r2SCAN gives tetragonal Pt2W5Cr (P-4m2, No. 115) (remark: doubtful: it includes the strain energy of another functional's geometry) a Cr3Pt–W3Pt mixing energy (Pm-3n endmembers as reference) of -18.50 meV/atom.